DFT results

Calculations on Al2B5N6P [#160] (-1.5% biaxial strain in the (0001) plane) with PET-OMat-S (machine-learned potential) (remark: without LO-TO splitting) yield a highest-frequency Γ mode without LO–TO splitting of 1172 cm-1.